crystal  system  functional  remark  mean length of the stretching bonds [Å]
amorphous SiO2 slab bearing 4.1 OH per square nanometer of surface  band of the Si-O stretch of OH bonded to Si (the higher in wavenumber of 2 such; one mode per cell) at the reacting site before the step O-H* + O-HfBr3* → (O)2HfBr2* + HBr (earlier: HfBr4 binds at O-H and loses Br as HBr), in-plane cell area of 1.5 nm²  rev-vdW-DF2  one small patch, and a learned potential made the glass  1.602